Simulation summary

## In1 S1 Sb3 Se5 in Cm, monoclinic
r²SCAN+D3(BJ)-ATM results
formation enthalpy: -0.39 eV per atom

## BaHN in I4mm
PBEsol results
formation enthalpy: -0.71 eV per atom
measured: BaHN (Fm-3m): formation enthalpy = -53.8 kcal/mol (298 K)

## GaAl3PBi3 in Cm
rSCAN results
remark: doubtful: it includes the strain energy of another functional's geometry
formation enthalpy: -0.13 eV per atom

## Ca1 Sr1 Zn1 in P4/nmm, tetragonal
r²SCAN+D3(BJ) results
formation enthalpy: -0.09 eV per atom

## Cu1 Hf1 Mo1 Ti1 in P4mm, tetragonal
RPA@r²SCAN results
formation enthalpy: -0.08 eV per atom

## As1 Be1 Li1 in P6<sub>3</sub>mc, hexagonal
PET-MAD-S 1.6 (machine-learned potential) results
formation enthalpy: -0.54 eV per atom

## Ag4 Cs1 K1 Rb2 Te4 in C2/m, monoclinic
PET-OMAD-S (machine-learned potential) results
formation enthalpy: -0.59 eV per atom

## La1 Ni2 Sc1 Sn2 in P-3m1, trigonal
OFR2 results
formation enthalpy: -0.71 eV per atom

## In1 Pd5 in P4/mmm, tetragonal
LDA results
remark: doubtful: it includes the strain energy of another functional's geometry
formation enthalpy: -0.18 eV per atom

## Cu1 La1 in R-3m, rhombohedral
r²SCAN results
formation enthalpy: -0.12 eV per atom

## Ge1 S2 Zn1 in R3m, rhombohedral
LDA results
formation enthalpy: -0.53 eV per atom

## Fe3 La2 Si6 Y1 in C2/m, monoclinic
WC results
formation enthalpy: -0.65 eV per atom

## RbKAuAs in P21/m
PBEsol results
formation enthalpy: -0.47 eV per atom

## Ag4 Cu1 Rh1 in I422, tetragonal
AM05 results
remark: doubtful: it includes the strain energy of another functional's geometry
formation enthalpy: 0.29 eV per atom

## Au1 Bi1 F4 in I4<sub>1</sub>/amd, tetragonal
SevenNet-l3i5 (machine-learned potential) results
formation enthalpy: -1.69 eV per atom

## Hf2 In1 Mo1 in P4/mmm, tetragonal
r²SCAN results
formation enthalpy: -0.27 eV per atom

## Ca1 In2 O4 in Fd-3m, cubic
PBEsol results
formation enthalpy: -2.06 eV per atom

## InAl4P4N in R3m
BEEF-vdW results
formation enthalpy: -0.46 eV per atom

## Ti3Zn in Pm-3n
PET-OMAD-S (machine-learned potential) results
formation enthalpy: -0.12 eV per atom

## Ca6 Se5 in C2/m, monoclinic
HSE06 results
formation enthalpy: -1.97 eV per atom

## Al8 Co1 Fe1 Hf2 in I4/mmm, tetragonal
AM05 results
formation enthalpy: -0.33 eV per atom

## Hg7Sn in Fm-3m
r²SCAN+SOC results
formation enthalpy: 0.06 eV per atom

## Li3 Na5 O4 in P-43m, cubic
PBEsol results
formation enthalpy: -1.35 eV per atom

## Cs3 La3 S5 Te1 in Cm, monoclinic
PBEsol results
formation enthalpy: -1.81 eV per atom

## Mg2ScNbO6 in R3
PBEsol results
formation enthalpy: -2.99 eV per atom

## AlBiSe in P21/m
LDA results
remark: doubtful: it includes the strain energy of another functional's geometry
formation enthalpy: -0.39 eV per atom

## C1 N1 Nb1 Zr1 in R3m, rhombohedral
MS1 results
formation enthalpy: -1.09 eV per atom

## As3 Rh4 Sb1 Se4 in R3, rhombohedral
r²SCAN+SOC results
formation enthalpy: -0.64 eV per atom

## MgZnCd2S3Se in Cm
PET-OMAD-S (machine-learned potential) results
formation enthalpy: -0.84 eV per atom

## Na2 Ra1 S4 Si1 in I-42m, tetragonal
PBEsol results
formation enthalpy: -1.32 eV per atom

## Mo3 Si4 V1 in Pmmm, orthorhombic
PBEsol results
formation enthalpy: -0.19 eV per atom

## Ge3 N8 Si3 in Cc, monoclinic
LDA results
remark: doubtful: it includes the strain energy of another functional's geometry
formation enthalpy: -0.98 eV per atom